Computed values

Calculations on a (110)-cut slab of CuPtHf<sub>2</sub> (thickness ~9 Å, Zn replacing the outermost Cu atoms) with DFT (PBE) yield a WF of 4.25 eV.
With vdW-DF2, we obtain for the (10-10) surface plane of manganese antimonide [P6<sub>3</sub>/mmc] (slab thickness = 3.4 Å) a WF of 4.65 eV.
With DFT (PBEsol), we obtain for a (110)-cut slab of VIr (with a thickness of about 8 Å) a WF of 4.91 eV.
Calculations on a (001)-cut slab of Mo<sub>5</sub>W<sub>2</sub> (film thickness ~10 Å, {411}-oriented with respect to the parent cubic axes) with optB88-vdW yield a WF of 4.13 eV.
Calculations on the (110) surface of NbNiSi [F-43m] (4.0 Å film) with WC yield a WF of 4.20 eV.
Calculations on the (11-20) surface plane of GaInLi<sub>3</sub> [R3m] (slab thickness = 4.6 Å) with DFT (PBEsol) yield a WF of 3.53 eV.
With DFT (PBEsol), we obtain for a (110)-cut slab of nickel monoaluminide (with a thickness of about 8 Å) a WF of 4.81 eV.
With DFT-LDA, we obtain for the (100) surface plane of CdMg<sub>5</sub>O<sub>6</sub> [C2/m] (slab thickness = 4.6 Å) a WF of 4.26 eV.
As measured, NbN (phase not stated) has a work function of 3.92 eV. With DFT (PBE), we obtain for the (11-20) surface plane of WC-type niobium nitride (slab thickness = 10.4 Å) a WF of 4.06 eV.
Calculations on a neutral Bi vacancy (site 1 of 2) in a sheet of Bi2InSbTe6 (20-atom cell) with DFT (PBE) (remark: doubtful) yield a WF of 5.25 eV.
Calculations on the (111) surface plane of PdAg<sub>3</sub> [Pm-3m] (slab thickness = 7.1 Å) with RPBE yield a WF of 4.28 eV.
Calculations on the (110) surface plane of gupeiite (triiron silicide) (slab thickness = 4.0 Å) with DFT (PBE) yield a WF of 4.66 eV.
When MoSi2 (I4/mmm) is measured, the work function is 4.73 eV. Calculations on the (11-20) surface plane of beta-molybdenum disilicide (slab thickness = 6.1 Å) with HSE06 hybrid DFT yield a WF of 4.32 eV.
Calculations on the (11-20) surface of Ti2Sn [P63/mmc] (4.7 Å film) with DFT (PBEsol) yield a WF of 4.31 eV.
In the lab, TiN (Fm-3m) shows a work function of 4.6 eV. With r2SCAN meta-GGA, we obtain for the (001) surface plane of rock-salt titanium nitride [Fm-3m] (slab thickness = 8.4 Å) a WF of 2.65 eV.
As measured, SnO2 (P42/mnm) has a work function of 4.9 eV. Calculations on the (001) surface plane of anatase-type tin dioxide (slab thickness = 10.4 Å) with DFT (PBE) yield a WF of 6.36 eV.
With DFT-LDA, we obtain for N substituting for O in a sheet of Tl2O (25% N) a WF of 4.91 eV.
With DFT (PBEsol), we obtain for a (101) film of Hg (about 12 Å thick) a WF of 4.54 eV.
Calculations on the (110) surface plane of Hf<sub>5</sub>CN<sub>4</sub> [I4/m] (slab thickness = 5.1 Å) with r2SCAN meta-GGA yield a WF of 2.61 eV.
With DFT (PBE), we obtain for the (11-20) surface plane of ordered W<sub>0.5</sub>Mo<sub>0.5</sub>N [P-6m2] (slab thickness = 7.1 Å) a WF of 4.45 eV.
Calculations on the (11-20) surface plane of Li<sub>2</sub>Si [R-3m] (slab thickness = 4.3 Å) with r2SCAN meta-GGA yield a WF of 3.04 eV.
With DFT (PBE), we obtain for an ultrathin sheet of Al<sub>3</sub>InSc<sub>2</sub>S<sub>3</sub>Te<sub>6</sub> (remark: doubtful) a WF of 5.16 eV.
With DFT (PBE), we obtain for a (001)-cut slab of iridium oxide (thickness ~10 Å, Sn replacing the outermost Ir atoms) a WF of 4.67 eV.
Calculations on the (11-20) surface of CoNiCu [P3m1] (6.2 Å film) with DFT (PBE) yield a WF of 4.08 eV.